Calculated properties

- Yb₃Fe₅O₁₂ garnet: r²SCAN+U total magnetic moment per atom 0.1 μ_B/atom; vs experiment: saturation moment per atom = 0.00345 μB (garnet, 0 K)
- LiTf (LiCSO₃F₃) (space group No. 14): r²SCAN+rVV10 B/G ratio 2.34, P-wave velocity VP 3.50 km/s, vt 1.83 km/s, Debye-averaged speed of sound 2.05 km/s, Debye temperature 260 K, minimum lattice thermal conductivity κ_min 0.73 W/mK
- HfZrIn (space group No. 107): r²SCAN interband ε2 averaged over 800–2500 nm 24
- LaCoH₄ (space group No. 63): r²SCAN E_above_hull 0.0 meV atom⁻¹, cohesion energy 3.55 eV/atom, density 5.83 g/cm^3
- ScMg₂Ni (space group No. 139): r²SCAN average volume per atom 19 Å³/atom
- Ag₂PbSiF₈ (space group No. 10): HSE06 calculated band gap 3.8 eV
- dibismuth trisulfate (Bi₂(SO₄)₃) (space group No. 15): r²SCAN single-crystal elastic constant C11 97.8 GPa, single-crystal elastic constant C12 20.4 GPa, single-crystal elastic constant C13 14.8 GPa, single-crystal elastic constant C22 126 GPa, single-crystal elastic constant C23 19.4 GPa, single-crystal elastic constant C33 54.1 GPa
- C₂₁H₁₆O (space group No. 2): r²SCAN+rVV10 effective mass of electrons 5.40 mₑ